Calculated properties

When MnNa2Se2 (Ibam) is calculated with r²SCAN+rVV10, the ⟨q_Bader⟩(Na) is 0.85 e, the ⟨q_Bader⟩(Mn) is 0.97 e and the ⟨q_Bader⟩(Se) is -1.33 e.